DFT results

* Al2CaO6Zr (P4/mmm): SCAN formation energy per atom -3.33 eV per atom
* C2HfZr (R-3m), (11-20)-plane biaxial strain: +1.6%: WC mean density of states in a window of roughly ±0.2 eV centred on EF 0.151 states/eV per atom, ⟨vF⟩ 5.924 10⁵ m/s